Simulation summary

With PBEsol on r2SCAN geometries, we obtain for an antimony dopant on a nitrogen site (Sb_N) in tetragonal dititanium nitride (P42/mnm) (remark: not checked against measurements) a heat of solution of antimony (references: bulk Sb, N2) of 9.09 eV.
Calculations on one Ar atom in amorphous Y2Si2O7 (at one cell's lowest site, centred 2.44 Å from the nearest atom of the undisturbed glass, closest contact Ar to O 2.68 Å) with r2SCAN on r2SCAN+rVV10 geometries (remark: not checked against measurements; a learned potential made the glass) yield a ΔE_sol (free gas → dissolved state, negative if exothermic) of 0.87 eV.
Calculations on interstitial Sn in TiN (Fm-3m) with optB86b-vdW on r2SCAN geometries (remark: not checked against measurements; it pushes an atom of N off its site) yield an E_sol(Sn) vs. bulk Sn of 14.63 eV.
With PBEsol on r2SCAN geometries, we obtain for an antimony dopant on an aluminum site (Sb_Al) in tetragonal Al3Ru2 (I4/mmm) (lowest-energy inequivalent site, rich limits bounded by the elemental phases or spontaneous vacancy formation, competing compounds not considered) (remark: not checked against measurements) a defect formation energy of dissolved Sb, Ru-rich chemical potentials, bulk Sb reference of -0.08 eV and a defect formation energy of dissolved Sb, Al-rich chemical potentials, bulk Sb reference of 1.04 eV.
With PBEsol on r2SCAN geometries, we obtain for an Ga atom inserted into amorphous W2C (geometry-optimized from the largest cavities, site average) (remark: not checked against measurements; a learned potential made the glass; an estimate, as the glass settled further at some sites) an E_sol vs. bulk Ga of 0.82 eV.
Calculations on an additional iridium atom in an a-C:H matrix with 36 atomic percent hydrogen (charge +1, Fermi level at the gap centre, ⟨lowest-energy site⟩ averaged over the simulation cells) with r2SCAN+rVV10 on r2SCAN geometries (remark: not checked against measurements; the glass is a bond-switching model; charge or spin leaves the guest in some cells) yield an E_sol vs. bulk Ir of 3.19 eV and a dissolution energy with respect to a free Ir atom of -4.39 eV.
With PBEsol on r2SCAN geometries, we obtain for an added V atom in a-Cu50Zr50 (geometry-optimized from the largest cavities, site average) (remark: not checked against measurements; a learned potential made the glass) an E_sol vs. bulk V of 0.91 eV and a transition-state solution energy for the easiest hop, relative to bulk vanadium of 1.56 eV.
Calculations on a manganese dopant on a zirconium site (Mn_Zr) in cubic zirconium carbide (Fm-3m) (chemical potentials bounded by the elemental phases or spontaneous vacancy formation, competing compounds not considered) with optB86b-vdW on r2SCAN geometries (remark: not checked against measurements) yield a defect formation energy of dissolved Mn, Zr-rich chemical potentials, bulk Mn reference of 3.06 eV and a defect formation energy of dissolved Mn, C-rich chemical potentials, bulk Mn reference of 1.87 eV.
Calculations on a tantalum dopant on a ruthenium site (Ta_Ru) in cubic TiRu (Pm-3m) (chemical potentials bounded by the elemental phases or spontaneous vacancy formation, competing compounds not considered) with optB86b-vdW on r2SCAN geometries (remark: not checked against measurements) yield a defect formation energy of dissolved Ta, Ru-rich chemical potentials, bulk Ta reference of 1.70 eV and a defect formation energy of dissolved Ta, Ti-rich chemical potentials, bulk Ta reference of 0.17 eV.
With r²SCAN, we obtain for substitutional antimony (Sb_Hf) in hexagonal hafnium (P63/mmc) (remark: not checked against measurements) an E_sol(Sb) vs. bulk Sb of -0.96 eV.
With r2SCAN+rVV10 on r2SCAN geometries, we obtain for an extra iridium atom in amorphous SiOₓ where x = 1.5 (charge +3, Fermi level at the gap centre, ⟨lowest-energy site⟩ averaged over the simulation cells) (remark: not checked against measurements; the glass is a bond-switching model) an E_sol vs. bulk Ir of 6.80 eV and a dissolution energy with respect to a free Ir atom of -0.77 eV.
Calculations on one NO molecule in porous OSG (SiCOH) with CH3/Si = 2/3 (Si27C18O45H54 cell) (energetically preferred site in one glass model, centered 3.07 Å from the nearest atom of the unperturbed network, closest approach O–H at 2.78 Å) with r2SCAN+rVV10 (remark: not checked against measurements; the glass is a bond-switching model; the search can miss sites where the gas takes an electron or reacts) yield a ΔE_sol (free gas → dissolved state, negative if exothermic) of -0.26 eV and a change in zero-point energy on dissolution of 0.02 eV.
With PBEsol on rescaled r2SCAN geometries, we obtain for the carbon interstitial (C_i) in tetragonal Ta4N5 (I4/m) (most stable site, C next to 1 N, host N displaced off the lattice sites, C taken from diamond) (remark: not checked against measurements) a solution energy without ZPE correction of 3.41 eV.
With r²SCAN, we obtain for a titanium dopant on a zirconium site (Ti_Zr) in hexagonal zirconium diboride (P6/mmm) (chemical potentials bounded by the elemental phases or spontaneous vacancy formation, competing compounds not considered) (remark: not checked against measurements; may not be converged with the cell's size) a defect formation energy of dissolved Ti, Zr-rich chemical potentials, bulk Ti reference of 0.29 eV and a defect formation energy of dissolved Ti, B-rich chemical potentials, bulk Ti reference of -2.91 eV.
With PBEsol on r2SCAN geometries, we obtain for a niobium dopant on an aluminum site (Nb_Al) in hexagonal vanadium aluminum carbide (P63/mmc) (remark: not checked against measurements) a heat of solution of niobium (references: bulk Nb and bulk Al) of 1.02 eV.
Calculations on the molybdenum interstitial (Mo_i) in hexagonal niobium disilicide (P6222) with RPBE on r2SCAN geometries (remark: not checked against measurements) yield an E_sol(Mo) vs. bulk Mo of 4.42 eV.
Calculations on a rhenium dopant on an osmium site (Re_Os) in cubic AlOs (Pm-3m) with optB86b-vdW on r2SCAN geometries (remark: not checked against measurements) yield a heat of solution of rhenium (references: bulk Re and bulk Os) of 0.71 eV.
Calculations on an extra Sn atom in amorphous Si4O5N2 (charge 0, mean over cells' lowest sites) with PBEsol on r2SCAN geometries (remark: not checked against measurements; a learned potential made the glass) yield an E_sol vs. bulk Sn of 1.38 eV and a dissolution energy with respect to a free Sn atom of -2.19 eV.
With PBEsol on r2SCAN geometries, we obtain for a silicon dopant on an aluminum site (Si_Al) in cubic platinum dialuminide (Fm-3m) (remark: not checked against measurements) a heat of solution of silicon (references: bulk Si and bulk Al) of 0.28 eV.
Calculations on silver on the nitrogen site in Ta5N6 (P6_3/mcm) with r²SCAN (remark: not checked against measurements; the ideal crystal is unstable in this method) yield a heat of solution of silver (references: bulk Ag, N2) of 5.14 eV.
With optB86b-vdW on r2SCAN geometries, we obtain for an yttrium dopant on an aluminum site (Y_Al) in cubic AlMo3 (Pm-3n) (chemical potentials bounded by the elemental phases or spontaneous vacancy formation, competing compounds not considered) (remark: not checked against measurements) a defect formation energy of dissolved Y, Mo-rich chemical potentials, bulk Y reference of 2.59 eV and a defect formation energy of dissolved Y, Al-rich chemical potentials, bulk Y reference of 3.50 eV.
With optB86b-vdW on r2SCAN geometries, we obtain for Os on Al's site in Al3Sc (Pm-3m) (remark: not checked against measurements) a heat of solution of osmium (references: bulk Os and bulk Al) of -0.05 eV.
Calculations on substitutional yttrium (Y_W) in cubic tungsten (Im-3m) with r²SCAN (remark: not checked against measurements) yield an E_sol(Y) vs. bulk Y of 2.33 eV.
Calculations on the beryllium interstitial (Be_i) in hexagonal pentatitanium trisilicide (P63/mcm) with RPBE on r2SCAN geometries (remark: not checked against measurements) yield an E_sol(Be) vs. bulk Be of 0.75 eV.